wurtzite GaN in P63mc, F on N's site next to Fe on Ga's site, charge +1, Cs symmetry
functional: r2SCAN
average F–Ga bond length over 3 bonds to the defect F: 2.088 Å
total spin magnetic moment: 4 Bohr magnetons